Compound; Symmetry; Method; Remark; TO phonon at Γ [cm⁻¹]
Cs₂SO₄; Pnma; PBEsol; the highest polar mode's; 1106